Computed values

CoB in P63/mmc, hexagonal
functional: PBEsol
ρ_calc: 7.284 g cm⁻³
mean nearest-neighbour distance: 1.957 Å
a-axis lattice constant: 3.125 Å
lattice parameter c: 3.760 Å
Co-site bond length averaged over the 6 nearest neighbours: 2.034 Å
experimental value: CoB (orthorhombic, Pnma): density = 7.25 g/cm³

InRu2P in Cmcm, orthorhombic
functional: r2SCAN
ρ_calc: 9.417 g cm⁻³
mean nearest-neighbour distance: 2.448 Å
a-axis lattice constant: 3.088 Å
cell parameter along the b axis: 13.22 Å
lattice parameter c: 6.011 Å
In-site bond length averaged over the 13 nearest neighbours: 2.980 Å

TeSe3O in P1
functional: PBEsol
electron band mass: 0.78 mₑ

Ti3NbCu2 in P4/mmm, tetragonal
functional: PBEsol
wavenumber of the lowest-lying optical phonon at the Brillouin zone centre (negative if imaginary): 100.1 cm^-1

ε-Ag3Sn, +2% biaxial strain in the (100) plane, other dimensions held
functional: HSE06
calculated energy band gap: 0.00 eV
experimental value: unstrained Ag3Sn (Pmmn): band gap = 0 eV (a metal, no gap)

Sb4TeSe3Cl4 in P3m1, trigonal, -2.4% biaxial strain in the (0001) plane
functional: r2SCAN+D3(BJ)
atomic volume: 28.7 Å^3/atom

HfTiPd2Ni2Al2 in Pmn21, orthorhombic, -1% biaxial strain in the (001) plane
functional: PBEsol
atomic volume: 14.2 Å^3/atom

VCu3 in Pmmn, orthorhombic
functional: PET-OMat-S (machine-learned potential)
Debye temperature from elastic constants: 362.2 K